a-In–Ga–Zn–O with cation ratio In:Ga:Zn = 2:1:3, In atom (bonded to 5 O; to 6 O without the defect; 2.44 Å from the defect) at an O vacancy (charge +2; the missing O was bonded to 2 In and 2 Zn; nearest metals In at 2.4 Å, In at 2.4 Å, Zn at 2.6 Å, Zn at 3.4 Å and Zn at 3.5 Å) by LAK on r2SCAN geometries (remark: such values missed their lab check, which had only other elements; a learned potential made the glass) => ¹¹⁵In quadrupolar coupling constant C_Q 234 MHz
non-crystalline In-Ga oxide of metal composition In:Ga = 3:1, In atom (bonded to 5 O and 1 H; to 5 O without the defect; 2.38 Å from the defect) at two interstitial H from a split H2 (charge 0; as one H on metal and a hydroxyl; the metals nearest to either H are In at 1.9 Å, In at 2.4 Å, Ga at 2.4 Å, In at 2.5 Å and In at 2.9 Å) by LAK on r2SCAN geometries (remark: such values missed their lab check, which had only other elements; a learned potential made the glass) => ¹¹⁵In quadrupolar coupling constant C_Q 247 MHz
amorphous In-Ga oxide (In:Ga = 1:5), In atom (bonded to 5 O; to 4 O without the defect; 3.26 Å from the defect) at an O vacancy (charge +2; the missing O was bonded to 1 In and 2 Ga; nearest metals In at 1.9 Å, Ga at 2.0 Å, Ga at 2.6 Å, Ga at 2.7 Å and In at 3.3 Å) by HSE06 on r2SCAN geometries (remark: such values missed their lab check, which had only other elements; a learned potential made the glass; includes a lasting rearrangement of the glass) => ¹¹⁵In quadrupolar coupling constant C_Q -256 MHz
a-In–Ga–Zn–O with cation ratio In:Ga:Zn = 1:3:6, In atom (bonded to 5 O; 3.50 Å from the defect) at an O vacancy (charge +2; the missing O was bonded to 1 Ga and 3 Zn; nearest metals Zn at 2.0 Å, Zn at 2.5 Å, Zn at 2.8 Å, Zn at 2.8 Å and Ga at 3.0 Å) by r²SCAN (remark: such values missed their lab check, which had only other elements; a learned potential made the glass; includes a lasting rearrangement of the glass; the sign means little, as η is near 1) => ¹¹⁵In quadrupolar coupling constant C_Q 250 MHz, electric-field-gradient (EFG) asymmetry η 0.93
non-crystalline In-Zn oxide of metal composition In:Zn = 1:1, In atom (bonded to 6 O; 3.95 Å from the defect) at interstitial H (charge -1; as a hydroxyl; nearest metals In at 2.6 Å, Zn at 2.6 Å, In at 2.6 Å, In at 2.9 Å and Zn at 2.9 Å) by HSE06 on r2SCAN geometries (remark: such values missed their lab check, which had only other elements; a learned potential made the glass; metals trap two of the electrons, and in HSE06 such forms are almost never as stable as charge +1; includes a lasting rearrangement of the glass) => ¹¹⁵In quadrupolar coupling constant C_Q 323 MHz
a-In–Ga–Zn–O with cation ratio In:Ga:Zn = 2:3:1, In atom (bonded to 6 O; 2.78 Å from the defect) at interstitial H (charge -1; as H on metal; nearest metals Zn at 1.7 Å, Zn at 2.0 Å, In at 2.4 Å, In at 2.8 Å and Ga at 3.6 Å) by LAK on r2SCAN geometries (remark: such values missed their lab check, which had only other elements; a learned potential made the glass; usually not the lowest form at this charge; includes a lasting rearrangement of the glass) => ¹¹⁵In quadrupolar coupling constant C_Q 254 MHz
In2O3 in the amorphous phase, In atom (neighbours O at 2.10, 2.19, 2.20 and 2.39 Å; H at 1.75 Å; nearest metal In at 3.41 Å; 1.75 Å from the defect) at an O vacancy with one H 2.8 Å away (charge -1; as H on metal; the missing O was bonded to 4 In; the metals nearest to the vacant site are In at 1.8 Å, In at 2.1 Å, In at 2.1 Å, In at 2.6 Å and In at 3.7 Å) by LAK on r2SCAN geometries (remark: such values missed their lab check, which had only other elements; a learned potential made the glass; it may ionize in a larger cell; metals trap two of the electrons, and in HSE06 such forms are almost never as stable as charge +1; the sign means little, as η is near 1) => ¹¹⁵In quadrupolar coupling constant C_Q -437 MHz, electric-field-gradient (EFG) asymmetry η 0.91
non-crystalline In-Ga oxide of metal composition In:Ga = 2:1, In atom (bonded to 5 O; 3.65 Å from the defect) at an O vacancy holding two H (charge +2; as one H on metal and a hydroxyl; the missing O was bonded to 2 In and 1 Ga; nearest metals Ga at 1.9 Å, In at 2.2 Å, In at 2.2 Å, In at 3.4 Å and In at 3.7 Å) by HSE06 on r2SCAN geometries (remark: such values missed their lab check, which had only other elements; a learned potential made the glass) => ¹¹⁵In quadrupolar coupling constant C_Q 337 MHz
a-In–Ga–Zn–O with cation ratio In:Ga:Zn = 3:2:1, In atom (bonded to 6 O; 3.37 Å from the defect) at an O vacancy with one H 2.0 Å away (charge -1; as H on metal; the missing O was bonded to 3 In and 1 Ga; the metals nearest to the vacant site are Ga at 1.8 Å, In at 1.8 Å, In at 2.2 Å, In at 2.4 Å and Ga at 3.8 Å) by LAK on r2SCAN geometries (remark: such values missed their lab check, which had only other elements; a learned potential made the glass; it may ionize in a larger cell; metals trap two of the electrons, and in HSE06 such forms are almost never as stable as charge +1; the sign means little, as η is near 1) => ¹¹⁵In quadrupolar coupling constant C_Q -134 MHz
amorphous In-Ga oxide (In:Ga = 1:1), In atom (bonded to 5 O; 3.73 Å from the defect) at an O vacancy with one H 2.1 Å away (charge -1; as H on metal; the missing O was bonded to 2 In and 1 Ga; the metals nearest to the vacant site are Ga at 1.6 Å, In at 2.0 Å, In at 2.2 Å, In at 3.7 Å and Ga at 3.7 Å) by LAK on r2SCAN geometries (remark: such values missed their lab check, which had only other elements; a learned potential made the glass; it may ionize in a larger cell; metals trap two of the electrons, and in HSE06 such forms are almost never as stable as charge +1) => ¹¹⁵In quadrupolar coupling constant C_Q 233 MHz
a-In–Ga–Zn–O with cation ratio In:Ga:Zn = 3:1:1, In atom (bonded to 6 O; 2.91 Å from the defect) (the higher in coupling of 2 such) at interstitial H (charge +1; as a hydroxyl; nearest metals Ga at 2.4 Å, In at 2.6 Å, Ga at 2.6 Å, In at 2.9 Å and In at 2.9 Å) by r²SCAN (remark: such values missed their lab check, which had only other elements; a learned potential made the glass) => ¹¹⁵In quadrupolar coupling constant C_Q -189 MHz, electric-field-gradient (EFG) asymmetry η 0.46
amorphous In-Ga oxide (In:Ga = 1:2), In atom (bonded to 5 O; to 6 O without the defect; 3.81 Å from the defect) at an O vacancy (charge +2; the missing O was bonded to 1 In and 2 Ga; nearest metals Ga at 2.0 Å, Ga at 2.3 Å, In at 2.5 Å, Ga at 2.9 Å and Ga at 3.1 Å) by r²SCAN (remark: such values missed their lab check, which had only other elements; a learned potential made the glass; the sign means little, as η is near 1) => ¹¹⁵In quadrupolar coupling constant C_Q -269 MHz, electric-field-gradient (EFG) asymmetry η 0.98
amorphous In-Zn oxide (In:Zn = 5:1), In atom (bonded to 6 O at 2.08 to 2.40 Å), defect-free, quenched sample 3 by r²SCAN (remark: such values missed their lab check, which had only other elements; a learned potential made the glass) => ¹¹⁵In quadrupolar coupling constant C_Q -269 MHz, electric-field-gradient (EFG) asymmetry η 0.80
low-density amorphous InGaZnO4 (5.53 g/cm³), In atom (with a share of the trapped electrons; neighbours O at 2.22, 2.23 and 2.26 Å; H at 1.82 Å; nearest metal In at 2.84 Å; 1.82 Å from the defect) at an O vacancy with one H 2.5 Å away (charge -1; as H on metal; the missing O was bonded to 4 In; the metals nearest to the vacant site are In at 1.9 Å, In at 2.0 Å, In at 2.5 Å, In at 2.7 Å and Ga at 3.6 Å) by r²SCAN (remark: such values missed their lab check, which had only other elements; a learned potential made the glass; metals trap two of the electrons, and in HSE06 such forms are almost never as stable as charge +1; includes a lasting rearrangement of the glass) => ¹¹⁵In quadrupolar coupling constant C_Q -336 MHz, electric-field-gradient (EFG) asymmetry η 0.34
a-In–Ga–Zn–O with cation ratio In:Ga:Zn = 10:1:1, In atom (bonded to 5 O; 2.47 Å from the defect) at interstitial H (charge -1; as a hydroxyl; nearest metals In at 2.3 Å, Zn at 2.4 Å, In at 2.5 Å, In at 2.7 Å and In at 2.9 Å) by LAK on r2SCAN geometries (remark: such values missed their lab check, which had only other elements; a learned potential made the glass; it may ionize in a larger cell; metals trap two of the electrons, and in HSE06 such forms are almost never as stable as charge +1; includes a lasting rearrangement of the glass) => ¹¹⁵In quadrupolar coupling constant C_Q -67 MHz
a-In–Ga–Zn–O with cation ratio In:Ga:Zn = 1:4:1, In atom (bonded to 6 O; 2.84 Å from the defect) at interstitial H (charge +1; as a hydroxyl; nearest metals Zn at 2.4 Å, Ga at 2.5 Å, Ga at 2.5 Å, In at 2.7 Å and In at 2.8 Å) by LAK on r2SCAN geometries (remark: such values missed their lab check, which had only other elements; a learned potential made the glass) => ¹¹⁵In quadrupolar coupling constant C_Q -215 MHz
non-crystalline In-Zn oxide of metal composition In:Zn = 1:2, In atom (bonded to 4 O; 3.68 Å from the defect) at an O vacancy holding two H (charge +2; as one H on metal and a hydroxyl; the missing O was bonded to 1 In and 3 Zn; nearest metals Zn at 1.7 Å, In at 1.9 Å, Zn at 2.2 Å, Zn at 2.7 Å and In at 3.3 Å) by r²SCAN (remark: such values missed their lab check, which had only other elements; a learned potential made the glass; the sign means little, as η is near 1) => ¹¹⁵In quadrupolar coupling constant C_Q 181 MHz, electric-field-gradient (EFG) asymmetry η 0.97
non-crystalline In-Zn oxide of metal composition In:Zn = 2:1, In atom (bonded to 6 O; 3.80 Å from the defect) at interstitial H (charge -1; as H on metal; nearest metals Zn at 1.6 Å, Zn at 2.2 Å, Zn at 2.7 Å, In at 2.8 Å and Zn at 3.0 Å) by LAK on r2SCAN geometries (remark: such values missed their lab check, which had only other elements; a learned potential made the glass; usually not the lowest form at this charge; includes a lasting rearrangement of the glass) => ¹¹⁵In quadrupolar coupling constant C_Q 134 MHz
amorphous In-Ga-Zn oxide (In:Ga:Zn = 4:1:1), In atom (bonded to 5 O; 2.89 Å from the defect) at an O vacancy holding two H (charge 0; as two H on metals; the missing O was bonded to 3 In; nearest metals In at 2.1 Å, In at 2.2 Å, In at 2.2 Å, In at 3.0 Å and In at 3.4 Å) by HSE06 on r2SCAN geometries (remark: such values missed their lab check, which had only other elements; a learned potential made the glass) => ¹¹⁵In quadrupolar coupling constant C_Q -155 MHz
amorphous In-Ga-Zn oxide (In:Ga:Zn = 1:1:2), In atom (bonded to 5 O; 2.74 Å from the defect) at an O vacancy (charge 0; the missing O was bonded to 1 In and 2 Zn; nearest metals Zn at 1.9 Å, Zn at 2.0 Å, Ga at 2.7 Å, In at 2.7 Å and Zn at 3.5 Å) by r²SCAN (remark: such values missed their lab check, which had only other elements; a learned potential made the glass) => ¹¹⁵In quadrupolar coupling constant C_Q 287 MHz, electric-field-gradient (EFG) asymmetry η 0.69
a-In–Ga–Zn–O with cation ratio In:Ga:Zn = 5:1:6, In atom (bonded to 6 O; to 5 O without the defect; 2.56 Å from the defect) at interstitial H (charge +1; as a hydroxyl; nearest metals In at 2.6 Å, In at 2.6 Å, Zn at 2.7 Å, Zn at 2.7 Å and In at 3.0 Å) by HSE06 on r2SCAN geometries (remark: such values missed their lab check, which had only other elements; a learned potential made the glass) => ¹¹⁵In quadrupolar coupling constant C_Q 318 MHz
amorphous In-Ga-Zn oxide (In:Ga:Zn = 1:1:4), In atom (bonded to 6 O; 2.70 Å from the defect) at an O vacancy holding two H (charge +2; as one H on metal and a hydroxyl; the missing O was bonded to 2 In and 2 Zn; nearest metals In at 1.9 Å, Zn at 2.1 Å, Zn at 2.2 Å, Ga at 3.1 Å and In at 3.2 Å) by r²SCAN (remark: such values missed their lab check, which had only other elements; a learned potential made the glass; the sign means little, as η is near 1) => ¹¹⁵In quadrupolar coupling constant C_Q 228 MHz, electric-field-gradient (EFG) asymmetry η 0.92
a-In–Ga–Zn–O with cation ratio In:Ga:Zn = 3:1:2, In atom (with a share of the trapped electrons; neighbours O at 2.13, 2.21, 2.28 and 2.43 Å; H at 2.22 Å; nearest metal In at 2.73 Å; 1.96 Å from the defect) at an O vacancy holding one H (charge -1; as H on metal; the missing O was bonded to 3 In and 1 Ga; nearest metals In at 2.0 Å, Ga at 2.1 Å, In at 2.2 Å, In at 2.2 Å and Zn at 3.3 Å) by HSE06 on r2SCAN geometries (remark: such values missed their lab check, which had only other elements; a learned potential made the glass; it may ionize in a larger cell; metals trap two of the electrons, and in HSE06 such forms are almost never as stable as charge +1) => ¹¹⁵In quadrupolar coupling constant C_Q -376 MHz, electric-field-gradient (EFG) asymmetry η 0.39
non-crystalline In-Zn oxide of metal composition In:Zn = 1:3, In atom (bonded to 6 O; 3.77 Å from the defect) at an O vacancy with one H 3.7 Å away (charge -1; as H on metal; the missing O was bonded to 4 Zn; the metals nearest to the vacant site are Zn at 1.3 Å, Zn at 1.7 Å, Zn at 1.7 Å, Zn at 2.8 Å and In at 3.3 Å) by r²SCAN (remark: such values missed their lab check, which had only other elements; a learned potential made the glass; it may ionize in a larger cell; metals trap two of the electrons, and in HSE06 such forms are almost never as stable as charge +1; includes a lasting rearrangement of the glass) => ¹¹⁵In quadrupolar coupling constant C_Q -125 MHz, electric-field-gradient (EFG) asymmetry η 0.68